{"compound": "(10-10)-oriented AuAg3Se2 surface", "space_group": "R32, rhombohedral", "system": "slab thickness = 8.4 Å", "method": "hybrid DFT (HSE06)", "remark": "doubtful: it includes the strain energy of another functional's geometry", "surface energy γ [J/m²]": 0.15}